First-principles data

SevenNet-l3i5 (machine-learned potential) run on ZrIrAl (#189) finished: lowest optical phonon at the zone centre (negative if imaginary) = 60.34 cm⁻¹
PBEsol run on NaScBi2O6 (R3) finished: lattice constant a = 5.614 Å, lattice constant c = 15.44 Å, density = 6.877 g/cm³, mean distance to the nearest neighbour = 2.138 Å